Simulation summary

clean MgO(100), one impact of a neutral 35 eV Ar atom, incident along the normal, aimed at a point 0.1 Å from the highest Mg atom, on a line that passes 0.10 Å from Mg at the top and 0.09 Å from O 2.1 Å below the top, slab at 0 K, depths below the host's highest atom, negative above it / r2SCAN molecular dynamics (remark: the total energy wasn't well conserved; one trajectory, not a mean) / lattice kinetic energy of the slab at time 208.3 fs 10.31 eV
a-SiO$_{2}$ (4.1 F/nm²), etch step (*O)2SiF2 + HF(g) → (*O)SiF3 + *OH (HF breaking the Si-O back bond; once the site has reacted with 1 HF), at the Si atom initially bonded to two F (1.56, 1.57 Å) and two O (1.60, 1.60 Å), 1.60 Å bond cleaved, 1.45 nm² surface cell / r2SCAN+rVV10 (remark: one patch of a glass that a learned potential made; one site of one small amorphous model; the surface is metastable, as it has a lower form; charges from the smooth valence density) / Σq_Bader (gas-derived atoms, TS) -0.08 e / Bader charge summed over all atoms from the incoming gas in the adsorbed-product configuration -0.13 e
In-Ga-Zn oxide (amorphous, 1:1:2 metal atomic ratio), In atom (bonded to 6 O at 2.05 to 2.26 Å), melt-quench model no. 7, without defects / HSE06 on r2SCAN geometries (remark: such values missed their lab check, which had only other elements; a learned potential made the glass) / ¹¹⁵In quadrupole coupling C_Q (eQV_zz/h) 198 MHz
the reaction cyclo[C(CH2CH3)CH2CH2CH2CH]* → cyclo[C(CH2CH3)CH2CH2CHCH]* + H* on Al/Ru-terminated RuAl(110) / RPBE//rev-vdW-DF2 (remark: not checked against measurements) / reaction energy E$_{rxn}$, non-interacting separate adsorbates -0.31 eV
a 4-atom Sb cluster on bare RuO2(110), unreacted with the surface / DFT (PBEsol) (remark: the same calculation in r2SCAN+rVV10 missed its lab check; the slab's magnetism may be an artefact) / heaped or upright minus flat-lying energy difference 1.08 eV
hydroxylated monoclinic HfO$_{2}$($\bar{1}$11) with 2.3 terminal OH, 2.3 bridging OH and 2.3 H$_{2}$O per nm², reaction O-H* + Ti(OiPr)4 → O-Ti(OiPr)3* + iPrOH (first ligand exchange), surface cell area 1.31 nm² / RPBE//r2SCAN+rVV10 (remark: r2SCAN+rVV10 missed its lab check on barriers; a higher saddle may lie on the way) / activation energy from the adsorbed state 0.26 eV / saddle-point energy relative to the separated reactants 1.73 eV / reverse activation energy from the adsorbed products 0.29 eV
layered hexagonal Zn$_{0.67}$Mg$_{0.33}$O (layers constrained to be planar) doped with 8.33% Li on the cation sublattice and charge-compensated by 4.17% vacancies on the O sublattice, stress-free, Zn$_{28}$Mg$_{16}$Li$_{4}$O$_{46}$ SQS supercell, one configuration / r2SCAN meta-GGA (remark: not checked against measurements) / energy relative to the wurtzite phase 35.4 meV per formula unit
diffusion of Ta along the coincidence interface between Rh(111) and N-terminated TiN(111), surface cell ratio 16:13, misorientation 13.9°, ε1 = -0.4% and ε2 = -0.4% in TiN / r2SCAN meta-GGA (remark: this method missed its lab check; an idealized interface) / vacancy-mediated migration barrier of substitutional Ta on Rh sites along [$\bar{1}$01], as an Ta–vacancy pair 2.37 eV / vacancy-mediated migration barrier of substitutional Ta on Rh sites along [1$\bar{2}$1], as an Ta–vacancy pair 2.37 eV
gas-phase ligand exchange W((CH3)3CN)2(N(CH3)2)2 + SiH2Cl2 → W((CH3)3CN)2(N(CH3)2)Cl + SiH2ClN(CH3)2 / ωB97X-D3(BJ) / length of the first reactant's tungsten–nitrogen bond undergoing reaction 1.97 Å / W-N Mayer BO (reacting bond, reactant 1) 1.06 / q(W) (Hirshfeld, reactant 1) 0.65 e / length of the silicon–chlorine bond that reacts in the second reactant 2.04 Å / Mayer bond order of the reacting Si-Cl bond in the second reactant 1.18 / Hirshfeld (stockholder) charge of silicon in the second reactant 0.35 e
Sn-on-Zn substitutional defect near the amorphous Al$_{2}$O$_{3}$/amorphous InGaZn$_{4}$O$_{7}$ heterointerface, distance to interface 2 = 0.3 Å, in a-Al$_{2}$O$_{3}$, O coordination number 3 / HSE06 hybrid DFT (remark: one site in one model; a metastable level; this method missed its lab check) / thermodynamic transition level ε(+1/0) relative to the valence band maximum of amorphous Al$_{2}$O$_{3}$ 1.78 eV / trap level (+1/0) below E$_{C}$ of a-Al$_{2}$O$_{3}$ 3.66 eV
AlF$_{3}$(py) → AlF$_{2}$(py) + F in the gas phase, py: pyridine / CCSD(T)//ωB97X-D3(BJ) (remark: not checked against measurements) / bond dissociation energy at 0 K 7.20 eV
In-Ga-O in the amorphous phase (In:Ga at. ratio 1:1), O atom (neighbours In at 2.04 Å (which has 5 O), In at 2.07 Å (5 O), In at 2.10 Å (5 O); 2.58 Å from the defect) at an O vacancy (charge +2; the missing O was bonded to 3 In and 1 Ga; nearest metals In at 2.4 Å, In at 2.5 Å, Ga at 2.7 Å, In at 2.7 Å and Ga at 3.2 Å) / r2SCAN meta-GGA (remark: not checked against measurements; a learned potential made the glass; the structure isn't a minimum in HSE06; without the cell's charged background, about 0.2 eV higher per unit of positive charge; with the core hole its sign may differ) / initial-state O 1s core-level binding energy shift relative to the O average in the defect-free film -0.07 eV / defect-induced initial-state shift in the O 1s binding energy of the same atom 0.65 eV
nitrogen substituting for oxygen together with added hydrogen near the amorphous Al$_{2}$O$_{3}$/amorphous InGa$_{3}$Zn$_{2}$O$_{8}$ interface, a-InGa$_{3}$Zn$_{2}$O$_{8}$ side of interface 1, d = 2.5 Å / r2SCAN meta-GGA (remark: one site in one model; includes a wider rearrangement of the stack; an unsure charge correction; the passivant doesn't stay bonded at the defect; not checked against measurements) / passivation reaction energy referenced to H$_{2}$ molecules, with the Fermi level at mid-gap of amorphous InGa$_{3}$Zn$_{2}$O$_{8}$ (negative = exothermic) -1.43 eV
Ga-Zn-O in the amorphous phase (Ga:Zn at. ratio 5:1), Ga atom (bonded to 6 O; to 5 O without the defect; 3.95 Å from the defect) at interstitial H (charge -1; as a hydroxyl; nearest metals Ga at 2.5 Å, Ga at 2.5 Å, Ga at 2.5 Å, Zn at 2.6 Å and Ga at 3.2 Å) / r2SCAN meta-GGA (remark: such values missed their lab check; a learned potential made the glass; metals trap two of the electrons) / ⁷¹Ga NMR quadrupolar coupling parameter C_Q -19.3 MHz / η (EFG) 0.70
Al4Sb3As (P-43m), interstitial C, an ordered alloy / HSE06 hybrid DFT / shortest C–Al separation, defect charge +1 1.95 Å / shortest C–Al separation, defect charge 0 1.92 Å / shortest C–Al separation, defect charge -1 1.98 Å / shortest C–Al separation, defect charge -2 1.94 Å
unmodified iridium (111), ordered monolayer of the alcohol C10H5F17O (R-OH → RO* + ½ H2, R = 1H,1H,2H,2H-perfluorodecyl), Γ = 3.14 molecules nm⁻², 2/cell / BEEF-vdW on rev-vdW-DF2 geometries (remark: this kind of calculation missed its lab check; such changes were mostly too negative) / work function shift ΔΦ on coating 0.16 eV